Computed values

β-Si3N4(0001) with 6.0 NH2 and 6.0 NH per nm², surface N atom (bonded to 2 H and Si, and to F of the adsorbate; donating an H bond to F; level with the adsorbate-free surface's top heavy atom) beside reacted ClF3 (split into ClF2 (with no bond to the surface) and F (on N)), coverage 0.67 per nm² by r2SCAN ΔSCF on r2SCAN+rVV10 geometries (remark: its lab check passed, but had no case like this; other products may be lower; less sure, as electrons probably drifted into a level that the hole pulls down) → core-level N 1s binding energy (from the vacuum level of the adsorbate-free surface, calibrated to one measured line) 406.13 eV, core-level N 1s binding-energy shift (relative to the substrate's own line) 5.71 eV, final-state (screening) part of the N 1s shift (relative to the substrate's own line) 0.47 eV